DFT results

compound, functional, remark, thermochemical threshold energy at 0 K [eV]
gas-phase dissociative electron attachment e⁻ + SnCpMe3 → SnCpMe2⁻ (rearranged) + CH3, PBE0-D3(BJ)//ωB97X-D3(BJ), not checked against measurements, 0.81